Task: estimate the PBEsol result for Ru5Ta2 (R-3m).
Answer: formation energy 0.13 eV/atom

Task: estimate the LDA result for GaPdPt2Sc4 (R-3m) (remark: doubtful: it includes the strain energy of another functional's geometry).
Answer: formation energy -1.00 eV/atom

Task: estimate the MACE-MPA-0 (machine-learned potential) result for MoNi4Ru2Si10W (C2).
Answer: formation energy -0.24 eV/atom

Task: estimate the r2SCAN result for Cd3Mg2S5 (I-4m2).
Answer: formation energy -1.14 eV/atom